DFT results

r2SCAN+rVV10 gives the reaction HF(g) → HF(surface, split or whole) on β-Si3N4(0001) with 6.0 NH2 and 6.0 NH per nm², after adsorbing 2.7 HF per nm² (1.50 nm² cell) (remark: not checked against measurements) a mean reaction energy (from zero up to this coverage) of -1.22 eV and a mean reaction energy (from 1.3 per nm² up to this coverage) of -1.31 eV. rev-vdW-DF2//r2SCAN+rVV10 gives the reaction HCl(g) → Cl(surface) + 1/2 H2(g) on initially unpassivated, dimerized germanium (100) in the buckled p(2×2) structure, after adsorbing 3.1 chlorine atoms per nm² (1.28 nm^2 surface supercell) (remark: r2SCAN+rVV10 missed its lab check on metals) a mean reaction energy (from zero up to this coverage) of -1.14 eV. rev-vdW-DF2//r2SCAN+rVV10 predicts that the reaction OH(surface) + HF(g) → F(surface) + H2O(g) on rearranged form of amorphous Al2O3 with OH, after replacing 0.9 OH per nm² by F (1.11 nm² cell) (remark: not checked against measurements; one patch of a glass that a learned potential made) has a mean reaction energy (from zero up to this coverage) of -0.55 eV. HSE06//r2SCAN+rVV10 predicts that the reaction O(surface) + F2(g) → 2 F(surface) + 1/2 O2(g) on initially clean amorphous InGaZnO4 with 6.0 O atoms per nm² each replaced by 2 F (1.16 nm^2 surface supercell) (remark: not checked against measurements; one patch of a glass that a learned potential made) has a mean reaction energy (from zero up to this coverage) of -4.77 eV. r2SCAN+rVV10 predicts that the reaction OH(surface) + 1/2 Br2(g) → Br(surface) + 1/2 O2(g) + 1/2 H2(g) on reconstructed hydroxylated hexagonal La2O3(0001) (OH-terminated) with 10.0 OH/nm² replaced by Br (1.20 nm^2 surface supercell) (remark: not checked against measurements; a rebuilt layer, which a real surface needn't reach) has a mean reaction energy (from zero up to this coverage) of 1.17 eV. r2SCAN+rVV10 predicts that the reaction 1/2 O2(g) → O(surface) on initially unpassivated ruthenium (10-10) surface with oxygen adsorbed to an areal density of 4.4 atoms/nm² (0.92 nm^2 surface supercell) (remark: this method missed its lab check; r2SCAN+rVV10's magnetism here may be an artefact) has a mean reaction energy (from zero up to this coverage) of -2.98 eV and a mean reaction energy (from 2.2 per nm² up to this coverage) of -3.03 eV. rev-vdW-DF2//r2SCAN+rVV10 gives the reaction HF(g) → HF(surface, split or whole) on rearranged form of amorphous SiO2 with OH, after adsorbing 5.5 HF per nm² (1.45 nm² cell) (remark: not checked against measurements; a rebuilt layer, which a real surface needn't reach; one patch of a glass that a learned potential made) a mean reaction energy (from zero up to this coverage) of -0.82 eV and a mean reaction energy (from 4.1 per nm² up to this coverage) of -0.61 eV. HSE06//r2SCAN+rVV10 predicts that the reaction 1/2 H2(g) → H(surface) on initially bare Si(111), with adatoms and rest atoms (2×2), after adsorbing 15.6 H per nm² (1.53 nm² cell) (remark: r2SCAN+rVV10 missed its lab check on metals; a rebuilt layer, which a real surface needn't reach) has a mean reaction energy (from zero up to this coverage) of -0.52 eV and a mean reaction energy (from 11.7 per nm² up to this coverage) of 0.14 eV. HSE06//r2SCAN+rVV10 predicts that the reaction HCl(g) → HCl(surface, split or whole) on Si0.5Ge0.5(100)-(2×1), with one H on each dimer atom, after adsorbing 0.8 HCl per nm² (1.23 nm² cell) (remark: r2SCAN+rVV10 missed its lab check on metals; a rebuilt layer, which a real surface needn't reach; one random arrangement of the alloy) has a mean reaction energy (from zero up to this coverage) of -0.70 eV. RPBE//r2SCAN+rVV10 predicts that the reaction NH2(surface) + 1/2 Cl2(g) → Cl(surface) + 1/2 N2(g) + H2(g) on AlN(0001) with 75% of the surface Al atoms terminated by NH2 and 25% by NH3, after replacement of 9.0 NH2/nm² with Cl (1.00 nm^2 surface supercell) (remark: not checked against measurements; the polar slab has an unscreened field) has a mean reaction energy (from zero up to this coverage) of -0.75 eV. rev-vdW-DF2//r2SCAN+rVV10 predicts that the reaction HCl(g) → Cl(surface) + 1/2 H2(g) on initially unpassivated aluminum (100) surface with chlorine adsorbed to an areal density of 6.3 atoms/nm² (1.27 nm^2 surface supercell) (remark: r2SCAN+rVV10 missed its lab check; a rebuilt layer, which a real surface needn't reach) has a mean reaction energy (from zero up to this coverage) of -1.38 eV. rev-vdW-DF2//r2SCAN+rVV10 gives the reaction 1/2 H2(g) → H(surface) on initially unpassivated copper (111) surface with hydrogen adsorbed to an areal density of 6.1 atoms/nm² (0.66 nm^2 surface supercell) (remark: r2SCAN+rVV10 missed its lab check) a mean reaction energy (from zero up to this coverage) of -0.21 eV and a mean reaction energy (from 4.6 per nm² up to this coverage) of -0.23 eV. r2SCAN+rVV10 predicts that the reaction Cl(g) → Cl(surface) on Cl-covered NiAl(110) at a coverage of 13.0 Cl atoms/nm², starting from the clean surface (0.92 nm^2 surface supercell) (remark: this method missed its lab check; a rebuilt layer, which a real surface needn't reach) has a mean reaction energy (from zero up to this coverage) of -3.37 eV. r2SCAN+rVV10 predicts that the reaction O(surface) + H2S(g) → S(surface) + H2O(g) on initially bare monoclinic ZrO2(-111), after replacing 6.8 O per nm² by S (1.33 nm² cell) (remark: not checked against measurements) has a mean reaction energy (from zero up to this coverage) of 0.24 eV and a mean reaction energy (from 5.3 per nm² up to this coverage) of 0.75 eV. RPBE//r2SCAN+rVV10 predicts that the reaction HF(g) → HF(surface, split or whole) on GaN(0001), with OH on three in four of the top Ga atoms and H2O on the rest, after adsorbing 7.6 HF per nm² (1.05 nm² cell) (remark: not checked against measurements; a rebuilt layer, which a real surface needn't reach; the polar slab has an unscreened field; the starting surface has a lower form) has a mean reaction energy (from zero up to this coverage) of -0.61 eV and a mean reaction energy (from 5.7 per nm² up to this coverage) of -0.70 eV. HSE06//r2SCAN+rVV10 predicts that the reaction OH(surface) + HCl(g) → Cl(surface) + H2O(g) on hydroxylated MgO(111) (13.1 bridging OH/nm²) after OH → Cl exchange at 13.1 sites per nm² (0.92 nm^2 surface supercell) (remark: not checked against measurements; a rebuilt layer, which a real surface needn't reach) has a mean reaction energy (from zero up to this coverage) of 0.27 eV and a mean reaction energy (from 9.8 per nm² up to this coverage) of 0.10 eV.